Computed values

Crystal  Space group  System  Method  Result
NaAg$_4$F$_5$  #87  -  r2SCAN  crystal density 6.66 g/cm3; E$_{compound}$ − E$_{competing}$ phases 7 meV atom⁻¹; cohesive energy 3.21 eV/atom
TlInSe$_2$  #194  -  r2SCAN+rVV10  net magnetization 0.00 μB per atom
CuNiF$_6$  #148  -  r2SCAN  crystal density 4.52 g/cm3; cohesive energy 3.52 eV/atom; electronic density of states at the Fermi level N(E$_F$) 0.33 per eV per atom
Zr$_5$AlSb$_3$  #193  -  r2SCAN  net magnetization 0.00 μB per atom
Cs$_2$SbBr$_6$  #225  -  r2SCAN  volume per atom 36.7 Å³ per atom
LiCaGaN$_2$  #14  -  HSE06  calculated smallest direct gap 3.50 eV
LiCdVO$_4$  #63  -  r2SCAN  crystal density 4.53 g/cm3; E$_{compound}$ − E$_{competing}$ phases -10 meV atom⁻¹; cohesive energy 4.91 eV/atom
RaAl$_2$Se$_4$  #21  -  HSEsol  volume per atom 29.1 Å³ per atom
ZnIn2S4  Cmcm  -  PBE  net magnetization 0.00 μB per atom
VClF$_2$  #62  -  r2SCAN  calculated band gap E$_g$ 0.71 eV
Na$_2$BeSi$_5$O$_{12}$  #82  -  r2SCAN  volume per atom 12.9 Å³ per atom
TlCrCl$_3$  #9  -  r2SCAN+U+rVV10  net magnetization 0.00 μB per atom
La$_2$MnAlO$_6$  #14  u: 7.5, double counting: following, kelvin: 600  PBEsol+DMFT at 600 K with U = 7.5 eV, paramagnetic  E$_g$ (DMFT, paramagnetic) 1.1 eV; largest long-lived local moment along one axis in paramagnetic DMFT 3.9 μB; maximum instantaneous local moment along a single axis (DMFT) 3.96 μB
YSc$_2$Si$_2$  #26  -  r2SCAN  crystal density 3.74 g/cm3; E$_{compound}$ − E$_{competing}$ phases 53 meV atom⁻¹; cohesive energy 5.09 eV/atom; electronic density of states at the Fermi level N(E$_F$) 0.62 per eV per atom
CrMo$_3$N$_4$  #6  -  r2SCAN  formation energy from the elements -0.53 eV/atom
Rh$_2$Pd$_3$In$_6$  #123  -  PBE  formation energy from the elements -0.41 eV/atom